| Formula | Space group | Case | Functional | Remark | Result |
|---|---|---|---|---|---|
| rhombohedral ordered HfTa₀.₅Nb₀.₅V₄ | No. 160 | - | PW91 | - | calculated energy gap 0.00 eV |
| monoclinic SnHfS₂Se₂ | No. 6 | two-dimensional crystal, 2 monolayers | LDA | doubtful | work function 6.08 eV |